DFT-HSE06 run on gallium phosphide, tellurium–vacancy defect pair (Te_{P}–V_{Ga}), charge +1, spin 3/2, about C3v symmetry, nucleus: P with 4 Ga at 2.36 to 2.37 Å, 3.79 Å from the atom with the most spin, mean of 3 alike (remark: the ground state is unsure; the isotropic part lacks core polarization) finished: ³¹P principal hyperfine coupling constant (smallest in magnitude) = 8.24 MHz, intermediate-magnitude principal value of the ³¹P hyperfine tensor = 8.65 MHz, largest-magnitude principal value of the ³¹P hyperfine tensor = 27.5 MHz